YOI in P4/nmm; r2SCAN+D4, averaged at 300 K; average hole effective mass: 0.72 m0